Calculated properties

- NbWRh2Ni4 (Cmmm): DFT-LDA (remark: doubtful: it includes the strain energy of another functional's geometry) mixing energy relative to WRhNi2 and NbRhNi2 in the P4/mmm structure 6.073 meV/atom